Sc₄Hf₂TlIn in P4/mmm, tetragonal (m/n superlattice, m = 2, n = 2) was studied in r2SCAN, where its density ρ equals 7.755 g/cc, its average nearest-neighbour interatomic distance equals 3.128 angstrom, its lattice parameter a equals 3.308 angstrom, its unit-cell parameter c equals 33.51 angstrom, its average distance d_avg from In to the 12 nearest atoms equals 3.175 angstrom and its average distance d_avg from Tl to the 12 nearest atoms equals 3.186 angstrom.